compound	symmetry	case	method	remark	result	observed
AuInGa4Se8	P-42m	-	r²SCAN	-	formation energy -0.61 eV per atom	-
Rb2AgCrI6	P-3m1	-	GGA-PBEsol	-	volume 37.9 Å³ per atom	-
PbHgSe2	I-42d	-	PET-MAD-S 1.6 (machine-learned potential)	-	lowest optical phonon at the zone centre (negative if imaginary) 17.15 cm⁻¹	-
La3Rh2InGa2	Amm2	-	PET-OMAD-S (machine-learned potential)	-	formation energy -0.70 eV per atom	-
6H-ZnS	-	-	HSE	-	electron effective mass 0.20 electron masses	ZnS (phase not stated): electron mass 0.27 m_e
Ta2Nb3Hg	Cmmm	-	MACE-MPA-0 (machine-learned potential)	without LO-TO splitting	highest zone-center phonon 179 cm⁻¹	-
Y2Rh5P2	P4/mmm	-	GGA-PBEsol	-	volume 15.7 Å³ per atom	-
Sn3GeSi8	Cm	uniaxially strained by -1.5% along [001]	DFT-LDA	-	volume 24.1 Å³ per atom	-
Cr3Rh4	I4/mmm	+1.5% (001) biaxial strain	r²SCAN	doubtful	energy relative to the unstrained cell 7.539 meV/atom	-
Ni2CoSn	F-43m	-	r²SCAN	doubtful	volume 13.0 Å³ per atom	-
Ti2FeIr2PdZnGa	I2_12_12_1	uniaxial ε_[100] = +2.4%, ε⊥ = 0	SevenNet-l3i5 (machine-learned potential)	doubtful: it relaxed to a cell whose proportions differ from the given one's by over 8%	energy relative to the unstrained cell 5.381 meV/atom; uniaxial stress, positive in tension 4.838 GPa	-
CsPbSb	P6_3mc	-	optPBE-vdW	-	calculated smallest direct gap 0.650 eV	-
Ti2AsPSe8	C2/m	-	rev-vdW-DF2	-	calculated band gap 0.00 eV	-
Cs2NaVClF5	I4mm	spins ferromagnetic	HSE	-	largest spin moment on one atom 1.866 μB	-
Co2Pt2PdMn2Ni	C2/m	-	r²SCAN	-	magnetic moment 1.70 μB per atom	-
Y4GaAlN6	C2/m	-	GGA-PBEsol	-	electron effective mass 0.31 electron masses	-